DD-PBE0 on HSE06 geometries run on zinc-blende InP (space group F-43m), In on P's site, charge -1, spin 1/2, about Cs symmetry, nucleus: In with 4 P at 2.55 to 2.56 Å, 6.51 Å from the atom with the most spin, mean of 2 alike (remark: the isotropic part lacks core polarization) finished: isotropic hyperfine coupling constant a_iso for ¹¹⁵In = 73.6 MHz, ¹¹⁵In dipolar hyperfine coupling T (A∥ = A_iso + 2T) = 6.85 MHz
DD-PBE0 on HSE06 geometries run on bixbyite indium oxide, defect pair of an Al dopant on an In site and a Zn dopant on an In site, charge 0, spin 1/2, on the In site with 6 O at a mean 2.18 Å and the In site with 6 O at a mean 2.19 Å, about C1 symmetry, nucleus: In with 6 O at 2.12 to 2.24 Å, 2.24 Å from the atom with the most spin (remark: a lower, rearranged state exists; the isotropic part lacks core polarization) finished: isotropic hyperfine coupling constant a_iso for ¹¹⁵In = -95.0 MHz, ¹¹⁵In dipolar hyperfine coupling T (A∥ = A_iso + 2T) = -2.56 MHz
PBEsol on HSE06 geometries run on InGaZnO4 (space group P2/m), W on In's site next to interstitial F, Ga and Zn ordered in rows, charge +1, spin 1/2, on the In site with 6 O at a mean 2.19 Å, about Cs symmetry, nucleus: In with 6 O at 2.12 to 2.32 Å, 3.32 Å from the atom with the most spin, mean of 2 alike (remark: sensitive to the k-mesh; rough, as it's sensitive to the k-mesh; the isotropic part lacks core polarization) finished: isotropic hyperfine coupling constant a_iso for ¹¹⁵In = 3.18 MHz, ¹¹⁵In dipolar hyperfine coupling T (A∥ = A_iso + 2T) = 0.42 MHz